DFT results

Calculations on MgGeTi2O6 in R3 with DFT (PBE) (remark: doubtful: the cell and its end members may not have kept one structure) yield an alloy formation enthalpy from the R3̄ parent compounds MgTiO₃ and GeTiO₃ of 81.14 meV per atom.